First-principles data

| Formula | Space group | Case | observed | Theory | Remark | Result |
|---|---|---|---|---|---|---|
| (100) BaInGa2Ge surface | C2 | 4.8 Å thick film | - | AM05 | doubtful: it includes the strain energy of another functional's geometry | surface energy σ 0.58 J/m2 |
| Au2Al | Fm-3m | - | - | HSE03 | - | density of electronic states g(E) within roughly 0.2 eV on either side of the Fermi level 0.302 states/eV per atom; average Fermi velocity 14.59 10⁵ m/s |
| Fe6Co2PdNi3 | P2/m | neutral nickel antisite on the iron site (NiFe) (next to 3 Co, 4 Fe, 3 Ni and 2 Pd), calculated in a cell of 24 atoms | - | HSEsol | - | largest on-site spin moment 3.340 μB |
| orthorhombic CZSiS | - | - | band gap = 2.97 eV (wurtz-stannite, 300 K, indirect) | HSE12s | - | theoretical largest gap near EF 2.904 eV; theoretical energy gap between occupied and unoccupied states 2.904 eV |
| rock-salt cadmium(II) sulfide | Fm-3m | cadmium-site chromium (CrCd), on 1 of 27 sublattice sites | - | DD-RSH-CAM | - | M_tot per cell 4 μB; largest on-site spin moment 3.297 μB |
| Li2HgBr4 | I-42m | neutral mercury antisite on the lithium site (HgLi), calculated in a cell of 35 atoms | - | PBEsol | doubtful: the moment doesn't fit the electron count, so bands are partly filled on this k-mesh | theoretical largest gap near EF 1.871 eV; theoretical energy gap between occupied and unoccupied states 0.000 eV |
| (110) chalcopyrite zinc tin nitride surface | I-42d | 6.7 Å thick film | - | HSE12 | - | theoretical lowest direct bandgap 1.981 eV |
| (010) Ta2W2C3Si surface | C2/m | 7.7 Å thick film | - | PBEsol | - | vacuum work function 4.46 eV |